First-principles data

DFT-r2SCAN run on CaPb4Se5 (space group I4/m) finished: onset of strong absorption (10 per μm) = 1.840 eV, reflectance at 589 nm = 42.99 %, refractive index at 589 nm = 4.701, extinction coefficient at 589 nm = 0.698, refractive index at 193 nm = 0.989, extinction coefficient at 193 nm = 2.057
DFT-HSE06 run on K2CaPbI6 (space group Fm-3m), at the lattice parameters of K2CaPbBr6 finished: onset of strong absorption (10 per μm) = 4.167 eV, reflectance at 589 nm = 12.94 %, refractive index at 589 nm = 2.124, extinction coefficient at 589 nm = 0.000, refractive index at 193 nm = 2.419, extinction coefficient at 193 nm = 1.319
DFT-PBEsol run on AgAlO2 (space group Pna21), -1% biaxial strain in the (001) plane finished: onset of strong absorption (10 per μm) = 3.525 eV, reflectance at 589 nm = 13.78 %, refractive index at 589 nm = 2.165, extinction coefficient at 589 nm = 0.162, refractive index at 193 nm = 2.079, extinction coefficient at 193 nm = 0.869
DFT-PBEsol run on wurtzite-derived β-CuGaO2, [001] axis strained uniaxially by -2.4% finished: onset of strong absorption (10 per μm) = 1.949 eV, reflectance at 589 nm = 19.68 %, refractive index at 589 nm = 2.433, extinction coefficient at 589 nm = 0.576, refractive index at 193 nm = 1.862, extinction coefficient at 193 nm = 0.820